a neutral K atom interacting with a neutral Mn atom in vacuum (lowest electronic state found, spin-unrestricted) was studied in scalar-relativistic r2SCAN, where its S² expectation value at an internuclear distance of 0.2 Å equals 0.00, its S² expectation value at an internuclear distance of 0.25 Å equals 0.00, its S² expectation value at an internuclear distance of 0.3 Å equals 0.00, its S² expectation value at an internuclear distance of 0.35 Å equals 0.00, its S² expectation value at an internuclear distance of 0.4 Å equals 0.00 and its S² expectation value at an internuclear distance of 0.45 Å equals 0.00.
Within r2SCAN with semicore states, a Zn atom (bonded to 4 O at 1.89 to 1.99 Å) in a-InGaZnO4 at a low density of 5.53 g/cm³ (defect-free, quenched sample 6) (remark: such values missed their lab check; a learned potential made the glass) is found to have a QCC C_Q for Zn-67 of 31.1 MHz.
Within PBEsol, V,N-codoped t-ZrO2 (P42/nmc) with 12.5% V on the cation sublattice and 6.25% N on the anion sublattice (stress-free, one quasi-random Zr28V4O60N4 cell) (remark: not checked against measurements; the tetragonal cell is distorted, and is tetragonal only on average) is found to have an orientationally averaged ε∞ of 6.03.
Hf-substitutional Zr in freestanding ML 1T-HfS2 was studied in r2SCAN+rVV10 (remark: the carrier is lower when delocalised; such values missed their lab check), where its transition level ε(2+/0) measured from the VBM equals -0.70 eV, its transition level ε(2+/0) measured down from the CBM equals 2.32 eV and its ε(+2/0) vs. vacuum equals -7.41 eV.
Within harmonic transition-state theory on r2SCAN+rVV10//rev-vdW-DF2, the reaction CH2C(O)CHC(CH2)O* → CH2C(O)CHC(CH)O* + H* on Ru(0001) (remark: the same calculation in rev-vdW-DF2 missed its lab check on barriers) is found to have a base-10 logarithm of the forward reaction rate constant in s⁻¹ at 200 °C of 4.4, a base-10 logarithm of the forward reaction rate constant in s⁻¹ at 300 °C of 6.0, a base-10 logarithm of the forward reaction rate constant in s⁻¹ at 400 °C of 7.1 and a 300 °C reverse rate constant per site at unit coverages, log10(k/s⁻¹) of 8.1.
Within DD-PBE0 on HSE06 geometries, a Cr-on-Hf substitution in m-hafnium dioxide (charge +2, spin 1, about C1 symmetry, nucleus: O with 3 Hf at 2.15 to 2.20 Å and 1 O at 2.38 Å, 2.96 Å from the atom with the most spin) (remark: a lower, rearranged state exists) is found to have an isotropic ¹⁷O hyperfine constant A_iso of -24.2 MHz, a ¹⁷O anisotropic hfi parameter (A∥ − a)/2 of -60.0 MHz, a nuclear quadrupole coupling constant of ¹⁷O of -12.5 MHz and a spin-up minus spin-down electron count in the atom's Voronoi cell of 0.768 electrons.
a neutral Al atom interacting with a neutral Ru atom in vacuum (lowest electronic state found, positive if the Ru end is positive) was studied in scalar-relativistic r2SCAN, where its dipole moment at R = 0.2 Å equals 0.22 D, its dipole moment at R = 0.25 Å equals -0.57 D, its dipole moment at R = 0.3 Å equals -1.23 D, its dipole moment at R = 0.35 Å equals -1.82 D, its dipole moment at R = 0.4 Å equals -1.59 D and its dipole moment at R = 0.45 Å equals 1.28 D.
The reaction O-H* + MoOCl4 → O-MoOCl3* + HCl on TiN(111) + 1 ML O (next-layer N sites) + 1/3 ML H (on O) (0.93 nm² cell) was studied in rev-vdW-DF2//r2SCAN+rVV10 (remark: not checked against measurements), where its reaction energy from the separated reactants to the adsorbed products equals -1.16 eV, its reaction energy including product desorption, relative to the separated reactants equals -0.74 eV and its ΔE_des (gaseous product) equals 0.43 eV.
single Pd atom on a freestanding h-BN sheet, one layer thick, with one N atom removed (where it lands from above, in a periodic sheet of 71 atoms) was studied in r2SCAN+rVV10, where its HOMO energy relative to the vacuum level on the atom's side equals -3.53 eV and its E_LUMO − E_vac (atom side) equals -2.42 eV.
Within r2SCAN, a freestanding (100) thin film (t = 0.72 nm) of copper (space group #225) (4 atomic layers, with 7.8 N atoms/nm² adsorbed in an ordered layer on the top face, 300 K, current along [001]) (remark: not checked against measurements; the adsorbed layer is unstable against desorbing as molecules) is found to have a ballistic conductance per width G/W at -0.2 eV relative to the Fermi level of 5.80 G₀/nm, a ballistic conductance per width G/W at -0.1 eV relative to the Fermi level of 5.31 G₀/nm, a ballistic conductance per width G/W at +0.1 eV relative to the Fermi level of 5.13 G₀/nm and a ballistic conductance per width G/W at +0.2 eV relative to the Fermi level of 5.08 G₀/nm.
Ga_Mo defect at a depth of 4.6 Å in Mo/Si-terminated tetragonal MoSi2(110) was studied in r2SCAN+rVV10 on rescaled rev-vdW-DF2 geometries (remark: the same calculation in rev-vdW-DF2 missed its lab check on pure metals), where its E_form(Ga_Mo) with respect to GaH3(g) − 3/2 H2(g) and solid Mo equals 2.96 eV.
heavily antimony-doped 3C-SiC (F-43m, doping concentration 1.8×10²¹ cm⁻³, 3.7% C-site substitution) (periodic array of neutral dopants, at the undoped r2SCAN lattice, no spin-orbit coupling) was studied in TASK on r2SCAN geometries (remark: the same calculation in HSE06 missed its lab check), where its optical m* for n-type carriers equals 0.357 m₀ and its unscreened plasma energy ħω_p equals 2.63 eV.